First-principles data

Compound & Symmetry & Theory & Result \\
\hline
ScLiRb2F6 & Fm-3m & HSE06+BSE & ground-state direct-exciton binding energy 3.196 eV; lowest bright exciton energy 6.547 eV; n at 589 nm including e–h interaction 1.557 \\
VZn3 & Fmmm & HSE & net spin moment 0.64 Bohr magnetons per atom \\